{"compound": "GeSi2Te5", "space_group": "P-1, no. 2", "method": "r2SCAN+rVV10", "mass density [g/cm³]": 4.80, "energy above the lowest-energy combination of other phases [meV per atom]": 29, "cohesive energy Ec [eV per atom]": 3.33}
{"compound": "NbMn2C2", "space_group": "R-3m", "system": "double counting: fixed, bands: pbesol, kelvin: 600", "method": "PBEsol+DMFT at 600 K with a fixed double counting, paramagnetic", "gap in the paramagnetic DMFT spectral function [eV]": 0.0, "largest persistent on-site moment along one axis in the paramagnetic DMFT solution [Bohr magnetons]": 1.86, "maximum DMFT instantaneous local moment √⟨m_z²⟩ [Bohr magnetons]": 2.60}
{"compound": "RuB3", "space_group": "Pmm2, no. 25", "method": "DFT (r2SCAN)", "volume per atom [A^3/atom]": 8}
{"compound": "RuIrSe4", "space_group": "Pnma, no. 62", "method": "r2SCAN+rVV10", "mass density [g/cm³]": 8.90, "energy above the lowest-energy combination of other phases [meV per atom]": 41, "cohesive energy Ec [eV per atom]": 4.62, "electronic DOS g(EF) [per eV per atom]": 0.26}
{"compound": "Li3(B2H7)(BH4)2", "space_group": "Cmmm, no. 65", "method": "DFT (r2SCAN)", "mass density [g/cm³]": 0.67, "cohesive energy Ec [eV per atom]": 3.23}
{"compound": "CsRuO4(O2)Cl", "space_group": "P-1, no. 2", "method": "DFT (r2SCAN)", "remark": "the magnetic order is undecided", "magnetization M [μB/atom]": 0.0}
{"compound": "Sc2WO5", "space_group": "C2/m, no. 12", "method": "DFT (r2SCAN)", "E_f [eV per atom]": -3.1}
{"compound": "HfCuSi(210) surface", "space_group": "Pnma, no. 62", "method": "DFT (r2SCAN)", "E_vac − EF [eV]": 4.3}
{"compound": "InTiF4", "space_group": "Cmcm, no. 63", "method": "r2SCAN+U", "E_f [eV per atom]": -3.0}
{"compound": "Ba3Pb4Ge2", "space_group": "P-3m1, no. 164", "method": "DFT (r2SCAN)", "mass density [g/cm³]": 7.33, "cohesive energy Ec [eV per atom]": 3.39, "electronic DOS g(EF) [per eV per atom]": 0.03}
{"compound": "MnAuF3", "space_group": "Pmma, no. 51", "method": "r2SCAN+U", "magnetization M [μB/atom]": 0.0}
{"compound": "CoZn2In", "space_group": "Pmmm, no. 47", "method": "DFT (r2SCAN)", "volume per atom [A^3/atom]": 17}
{"compound": "Nb5Mn4Pd", "space_group": "C2/m, no. 12", "method": "DFT-PBEsol", "mass density [g/cm³]": 9.07, "energy above the lowest-energy combination of other phases [meV per atom]": 106, "electronic DOS g(EF) [per eV per atom]": 1.26}
{"compound": "Rh2GeS5", "space_group": "C2, no. 5", "method": "r2SCAN+rVV10", "magnetization M [μB/atom]": 0.0}
{"compound": "Ba5CuC2O2", "space_group": "Cmcm, no. 63", "method": "DFT (r2SCAN)", "volume per atom [A^3/atom]": 31}
{"compound": "Y2Mn3P4", "space_group": "Cmc2_1, no. 36", "method": "r2SCAN+rVV10", "maximum on-site magnetic moment [Bohr magnetons]": 3.90, "spontaneous magnetization [T]": 0.00, "magnitude of the spin polarization at the Fermi level [%]": 0.00, "magnetic energy difference ΔE = E_other − EFM (lowest-energy other order) [meV per magnetic atom]": -260.5}
{"compound": "PdPt9", "space_group": "P4/m, no. 83", "method": "DFT (r2SCAN)", "mass density [g/cm³]": 20.28, "energy above the lowest-energy combination of other phases [meV per atom]": 3, "cohesive energy Ec [eV per atom]": 5.53, "electronic DOS g(EF) [per eV per atom]": 1.66}
{"compound": "MgIn2S4", "space_group": "Fd-3m, no. 227", "method": "DFT (r2SCAN)", "E_f [eV per atom]": -1.0}
{"compound": "Ca3TbAlTi3O12", "space_group": "R3, no. 146", "method": "B3LYP", "remark": "4f levels left out", "theoretical band-gap energy (incl. SOC) [eV]": 4.85}
{"compound": "AlGe3N5", "space_group": "P2_1, no. 4", "method": "hybrid DFT (HSE06)", "volume per atom [A^3/atom]": 12}
{"compound": "ScHgAl", "space_group": "F-43m, no. 216", "method": "SCAN", "magnetization M [μB/atom]": 0.0}
{"compound": "Mg3MoN4", "space_group": "P-6m2", "method": "DFT (r2SCAN)", "volume per atom [A^3/atom]": 10}
{"compound": "MgZn2Se3", "space_group": "Imm2, no. 44", "method": "hybrid DFT (HSE06)", "theoretical minimum direct energy gap [eV]": 2.77}
{"compound": "Tc2ZnSi3", "space_group": "Amm2", "method": "DFT (r2SCAN)", "E_f [eV per atom]": -0.5}
{"compound": "Ru35BeO2", "space_group": "P3m1, no. 156", "method": "DFT (r2SCAN)", "magnetization M [μB/atom]": 0.0}
{"compound": "Ba2CuO2(BO3)", "space_group": "P2_1/m, no. 11", "system": "NSP calculation", "method": "DFT (r2SCAN)", "E_f [eV per atom]": -2.4}
{"compound": "Sc2Ta2N", "space_group": "P4/nmm, no. 129", "method": "DFT (r2SCAN)", "remark": "the magnetic order is undecided", "magnetization M [μB/atom]": 0.1}
{"compound": "Ba2Mn2O5", "space_group": "C2", "method": "hybrid DFT (HSE06)", "maximum on-site magnetic moment [Bohr magnetons]": 3.19, "spontaneous magnetization [T]": 0.00, "magnetic energy difference ΔE = E_other − EFM (lowest-energy other order) [meV per magnetic atom]": -59}
{"compound": "CaGaSb2", "space_group": "Pmc2_1, no. 26", "method": "DFT (r2SCAN)", "magnetization M [μB/atom]": 0.0}
{"compound": "Ti2TaVN6", "space_group": "P4mm", "method": "DFT-PBEsol", "mass density [g/cm³]": 4.85}
{"compound": "PmScSiO5", "space_group": "P-1", "method": "DFT (r2SCAN)", "E_f [eV per atom]": -3.6}
{"compound": "ordered Hf0.8Ti0.2C", "space_group": "I4/m, no. 87", "method": "DFT (r2SCAN)", "mass density [g/cm³]": 11.31, "energy above the lowest-energy combination of other phases [meV per atom]": 34, "cohesive energy Ec [eV per atom]": 7.85, "electronic DOS g(EF) [per eV per atom]": 0.12}